According to r²SCAN, perovskite-type GdRh3B has a number of 2p electrons per boron atom in filled states of 2.4 and a B 2p-band center vs. EF (occupied states) of -4.28 eV.
According to r²SCAN, Sc2Rh3Sn in P-3m1 has a number of 5p electrons per tin atom in filled states of 2.9 and a Sn 5p-band center vs. EF (occupied states) of -4.06 eV.